formula & system & functional & remark & infrared intensity (per cell, field normal to the surface) [km/mol] \\
\hline
amorphous SiO2 with 4.1 OH per nm² & band of the Si-O stretch of O bonded to Hf and Si (mixed with the antisymmetric Hf-O stretch of O bonded to Hf and Si; Si-O stretch of OH bonded to Si; the lower in wavenumber of 2 such; one mode per cell) at the reacting site after the step O-H* + O-HfI3* → (O)2HfI2* + HI (earlier: HfI4 binds at O-H and loses I as HI), 1.5 nm² cell & PBEsol & not checked against measurements; one small patch, and a learned potential made the glass; the product may have lower forms & 7.9 \\